DFT results

Within r2SCAN meta-GGA, an O atom (bonded to 2 In and 2 Zn; 3.50 Å from the defect) at interstitial H (charge -1; as H on metal; nearest metals Zn at 1.7 Å, Zn at 1.8 Å, In at 2.4 Å, In at 3.2 Å and Ga at 3.2 Å) in amorphous multicomponent oxide with In, Ga and Zn cations in a mole ratio of 4:2:3 (remark: such values missed their lab check; a learned potential made the glass; usually not the lowest form at this charge; includes a lasting rearrangement of the glass) is found to have a C_Q (e²qQ/h) of ¹⁷O of -1.42 MHz and a quadrupolar asymmetry parameter ηQ of 0.88.

A Pt-on-Ga substitution in corundum-type gallia (in the growth that favours it most, with chemical potentials relative to the elements of 0 eV for Pt and -3.53 eV for Ga) was studied in r²SCAN with HSE06 band edges (remark: not checked against measurements), where its defect formation energy of the +2 charge state for EF at the valence band edge equals -2.68 eV, its defect formation energy of the +1 charge state for EF at the valence band edge equals -1.92 eV, its defect formation energy of the -1 charge state for EF at the valence band edge equals 6.72 eV and its midgap formation energy equals 0.40 eV.

Within ωB97M-V//ωB97X-D3(BJ), the gas-phase dissociative ionization e⁻ + TiCl2(OMe)2 → TiCl2(OMe) + OCH3⁺ (rearranged) + 2 e⁻ (remark: not checked against measurements) is found to have a thermochemical threshold at 0 K of 10.96 eV.

gaseous CBr3I (name: tribromoiodomethane) was studied in PBE0-D3(BJ)//ωB97X-D3(BJ) (remark: not checked against measurements), where its vertical electron affinity equals 1.17 eV, its EA_adiab equals 1.96 eV and its vertical detachment energy (VDE) of the anion equals 2.80 eV.

The Os self-interstitial in Os2Al3 [I4/mmm, No. 139] was studied in r2SCAN meta-GGA (remark: not checked against measurements; its lowest form is Os on Al's site plus Al interstitial; a lower path may exist; uses lower magnetic states in which it wasn't relaxed), where its saddle-point volume minus initial-state volume for a basal-plane jump equals 3.4 Å^3, its harmonic TST attempt frequency (Vineyard) for basal-plane hops equals 3.6 THz and its unstable-mode frequency (magnitude) at the saddle point for a jump in the ab plane equals 1.5 THz.

Within RPBE, diffusion of the Si vacancy along the coincidence interface of B20 CoSi(001) with Ti(0001) (matched at 6:15 surface cells, rotated by 0°, Ti strained by 3.4% and -0.5%) (remark: the same calculation in r2SCAN missed its lab check; an idealized interface; metastable, as the host can rebuild around the defect; not relaxed in its magnetic state; may depend on the cell's width; the interface was relaxed in a higher electronic state) is found to have a migration energy barrier in the [100] direction of 1.22 eV, a migration barrier along the easiest direction, referenced to bulk of 0.30 eV and a migration barrier in the easiest direction minus the bulk's, plus the segregation energy of -0.36 eV.

Within ωB97M-V//ωB97X-D3(BJ), the gas-phase dissociation WBr4⁻ → WBr3⁻ + Br (remark: not checked against measurements) is found to have a ΔE of dissociation at 0 K of 3.50 eV.

Within RPBE//r²SCAN+rVV10, the etch step (*O)3SiCl + Cl2(g) → (*O)2SiCl2 + *OCl (Cl2 breaking the Si-O back bond) on amorphous SiO2 slab terminated with OH at an areal density of 4.1 nm⁻² (at the Si that starts bonded to O at 1.61, O at 1.63, O at 1.64 and Cl at 2.01 Å, whose 1.64 Å bond breaks, 1.45 nm² cell) (remark: r2SCAN+rVV10 missed its lab check on barriers; a lower path may exist; one patch of a glass that a learned potential made; one site of one small amorphous model; the surface is metastable, as it has a lower form) is found to have a forward barrier from the adsorbed state of 2.73 eV, an energy of the transition state with respect to the infinitely separated reactants of 2.79 eV, a reverse barrier height of 2.29 eV and an effective barrier (largest energy rise from an earlier to a later state along the pathway) of 2.79 eV.